Q: What does r2SCAN give for intermetallic TaPt14Cu (P4/mmm)?
A: The quadrupole coupling size (Cu) is 5.40 MHz and the highest NQR line (Cu) is 2.70 MHz.

Task: estimate the r2SCAN result for intermetallic Ba2Mg4Sn3Bi (P-4m2).
Answer: permittivity at 633 nm (ε1) 14 and permittivity at 633 nm (ε2) 16

Task: estimate the r2SCAN result for intermetallic Y3PdAl5 (P-62m).
Answer: theoretical band gap 0.00 eV

Task: estimate the r²SCAN+rVV10 result for Sr6Bi2NS (Fm-3m).
Answer: formation energy -1.25 eV per atom

Q: What does r²SCAN+U give for the cesium strontium uranium oxide Cs3Sr2UO6 (C2/m)?
A: The electron mass (at 2° from a) is 0.45 m_e, the electron mass (along b) is 0.65 m_e and the electron mass (at 2° from the normal to the ab plane) is 1.5 m_e.

Task: estimate the r2SCAN result for intermetallic Zr2Nb2Pt (I4/mmm).
Answer: colour CIELAB (L*) 83, colour CIELAB (a*) 1, colour CIELAB (b*) 4 and colour CIELAB (C*) 4

Q: What does r²SCAN+rVV10 give for C12H13NO5 (P2_1)?
A: The theoretical band gap is 2.84 eV.

Q: What does HSE06 give for NaNbO2F2 (P2_1/c)?
A: The theoretical least direct gap is 5.10 eV and the theoretical band gap with spin-orbit coupling is 4.98 eV.